Computed values

* Ni2Pt2GeSi3 (Pm, monoclinic): PBE Ni–neighbour distance averaged over the 10 closest atoms 2.620 Å, Pt–neighbour distance averaged over the 10 closest atoms 2.630 Å
* hafnium indium carbide MAX phase, B_C, 12.5% B: r2SCAN D(E) averaged from about 0.4 eV below to about 0.4 eV above EF 0.278 states/eV per atom
* TiPdSi2 (P21/m), (010) surface, 3.5 Å film: PBEsol D(E) averaged from about 0.2 eV below to about 0.2 eV above EF 0.831 states/eV per atom
* RuNiSi4 (ruthenium nickel silicide) (P4/mmm, tetragonal): PBE lattice constant a 3.882 Å, lattice parameter c 5.677 Å, ρ_calc 5.282 g cm⁻³, average nearest-neighbor distance 2.375 Å, minimum distance between any two atoms 2.360 Å
* ZrTiN2 (zirconium titanium nitride) (P-6m2, hexagonal), (11-20) face, 7.6 Å film: r2SCAN specific surface energy 2.57 J m-2
* TaW3GeSi7 (Cm, monoclinic): r2SCAN D(E) averaged from about 0.4 eV below to about 0.4 eV above EF 0.196 states/eV per atom
* ThMn2Ge2 (thorium manganese germanide) (I4/mmm, tetragonal): PBEsol magnetization M 0.76 μ_B/atom
* Na4TlCl4Br (R-3m, rhombohedral): PBEsol formation enthalpy -1.62 eV per atom
* In2GaAl2As5 (indium gallium aluminum arsenide) (R3m, rhombohedral), (11-20) face, 8.3 Å film: PBEsol computed Eg (direct) 1.283 eV
* Li-Mg compound Li7Mg (Im-3m, cubic): PBEsol V/N 20.0 Å³/atom
* SnSi4C5 (P3m1, trigonal), Si_Sn^0, 40-atom cell: PBE average outward relaxation of the first-neighbor shell around the defect -0.188 Å, displacement d_max of the most displaced host atom 0.242 Å
* Sn2S3Se (Imm2, orthorhombic), Va_S^0 (site 2 of 3), 24-atom cell: PBE average outward relaxation of the first-neighbor shell around the defect 0.122 Å, displacement d_max of the most displaced host atom 0.457 Å
* cobalt ditelluride (CoTe2) (Pnnm, orthorhombic), Ni_Co, 1 in 8: MACE-MPA-0 (machine-learned potential) ΔE_sub 0.02 eV
* ilmenite-type lithium metaniobate, (11-20) face, 7.8 Å film: HSE06@PBE computed Eg 5.70 eV [measured: bulk LiNbO3 (trigonal, R3c): band gap = 4.2 eV (single crystal)]
* Zr-Ir compound Zr2Ir (I4/mcm, tetragonal), (101) face, 8.5 Å film: optB88-vdW D(E) averaged from about 0.2 eV below to about 0.2 eV above EF 1.112 states/eV per atom
* beta-gallium sesquioxide (C2/m, monoclinic): HSE06@PBE computed Eg 3.66 eV [measured: band gap = 4.9 eV (bulk)]
* Y2ScInN4 (I-4m2): PBE lattice constant a 4.792 Å, lattice parameter c 9.467 Å, ρ_calc 6.012 g cm⁻³, average nearest-neighbor distance 2.331 Å, minimum distance between any two atoms 2.270 Å
* Hg4Mg3Zn3S4Te6 (Pm, monoclinic): SevenNet-l3i5+D3(BJ) (machine-learned potential) highest Γ-point phonon frequency of the simulation cell 303.9 cm-1, enthalpy of mixing ΔH_mix from the Cm end members Hg2Zn3S2Te3 and Hg2Mg3S2Te3 4.246 meV atom⁻¹
* m-hafnium(IV) oxide, (010) face, 5.2 Å film: LAK CBM depth below vacuum 1.98 eV [measured: HfO2 (phase not stated): electron affinity = 2.7 eV]
* tetragonal tungsten silicide (I4/mmm, tetragonal), (100) face, 4.8 Å film: PBE average nearest-neighbor distance 2.560 Å, film thickness measured between the outermost atomic centers 3.164 Å, minimum distance between any two atoms 2.548 Å
* cinnabar-type mercury monoxide, H_i^0, 24-atom cell, O-rich: PBE+D3(BJ) E_form -0.27 eV
* ThN, (001) film, about 13 Å thick: r2SCAN (remark: doubtful) E_vac − EF 1.79 eV
* ScGe2SbS5 (P3m1, trigonal): PBEsol0 computed Eg 1.56 eV
* Ti3CN2 (P-3m1, trigonal), (10-10) face, 10.5 Å film: PBE specific surface energy 2.95 J m-2